Ir(111)-(2×2) with 0.25 ML of O in fcc sites, surface O atom (bonded to Ir, and to Nb of the adsorbate; 0.9 Å above the adsorbate-free surface's top heavy atom) beside reacted NbCl5 (split into Cl4Nb (on Ir and O) and Cl (on Ir)), areal coverage of 0.98 per square nanometer
functional: r2SCAN+rVV10
remark: other products may be lower
bond distance R(O–Ir): 2.07 Å
oxygen–niobium bond distance to the adsorbate: 1.78 Å